crystal  theory  remark  d_min(N–Sc), adsorbate N to surface Sc [Å]  d_min(C–Sc), adsorbate C to surface Sc [Å]  d_min(Si_ads-Si_surf) [Å]  d_min(Si–Sc), adsorbate Si to surface Sc [Å]  d_min(I–Sc), adsorbate I to surface Sc [Å]  largest C-N bond length inside the adsorbate [Å]
SiIN(C(CH3)(NCH3))(CH3) adsorbed on Sc/Si-terminated ScSi(010) (axes c < a < b)  rev-vdW-DF2  the program warned about an electronic state; some starts fell apart, so it may be short-lived  2.01  2.44  2.43  2.59  2.88  1.49